Simulation summary

Formula, Symmetry, Case, measured, Method, Remark, Result
Li3AgS2, "Ibam, No. 72", "temperature: 300, mass of: Ag, mass: 27.0", -, "Boltzmann equation in r2SCAN+rVV10, with Ag's mass set to 27", -, "orientation-averaged phonon thermal conductivity at 300 K from the Boltzmann transport equation using r²SCAN and a modified mass for one element 3.71 W/m·K; largest principal value of the r2SCAN BTE lattice thermal conductivity tensor at 300 K with the mass of one element artificially altered 3.94 W/m·K; smallest principal component of the lattice thermal conductivity tensor at 300 K from the Boltzmann transport equation with r²SCAN and a modified mass for one element 3.48 W/m·K; ratio of κph along the most conductive direction to that along the least conductive at 300 K with one element assigned a different mass (Boltzmann transport, r²SCAN meta-GGA) 1.13; isotopically pure average lattice thermal conductivity at 300 K (r2SCAN, BTE, one element's mass changed) 3.75 W/m·K; mean relative phonon linewidth at 300 K (BTE, r2SCAN, one element's mass changed) 3.16 %"
Mg3ZnO4, "Pmn2_1, No. 31", -, -, r2SCAN+rVV10, -, net spin moment 0.00 μ_B/atom
MnFeB, C2/m, -, -, r²SCAN, -, modulus of rigidity 135 GPa; modulus of elasticity 325 GPa
In2Ta3Cl9(001) slab, "C2/m, No. 12", -, -, r²SCAN, -, E_surf 0.09 J/m²
LiTbSe2, R-3m, -, -, r²SCAN, -, atomic volume 23.3 Å^3/atom
Ti5CN4, "R-3m, No. 166", -, -, "r2SCAN, from the optical spectrum", -, free-carrier plasma energy 6.48 eV
2H-TaSe2, -, -, density = 8.669 g/cm³ (2H), optB86b-vdW, -, density ρ 8.43 g cm⁻³; signed distance to the hull of all other phases (positive above) 5 meV/atom; electronic density of states at the Fermi level N(EF) 0.93 per eV per atom
Tm2FeCo2, Immm, -, -, r²SCAN, 4f moments left out, largest local moment 2.75 μ_B; magnetisation μ0M 0.00 T; abs((N_↑ − N_↓)/(N_↑ + N_↓)) at EF 0.00 %; FM stabilisation energy against the most favourable competing order -40 meV per magnetic atom
chalcopyrite MgSnAs2, I-42d, -, -, "a model fitted to full electron-phonon transport (PBEsol, on bands fitted to HSE06's, with spin-orbit coupling)", -, "peak directionally averaged thermoelectric power factor for electrons, predicted by a model fit to full matrix elements 17 μW/(cm K²)"
Fe2Ni(001) slab, "Cmcm, No. 63", -, -, r²SCAN, -, work function φ 4.55 eV
Sc3CoC4, "Immm, No. 71", -, -, "Meep, on r2SCAN+rVV10", -, wire-grid polarizer extinction ratio at 248 nm 31.6 dB; wire grid polarizer transmission (248 nm) 44 %
CrB-type PrNi, -, -, -, "r2SCAN, Reuss's bound at 300 K", -, "BR (300 K, r2SCAN) 53.0 GPa"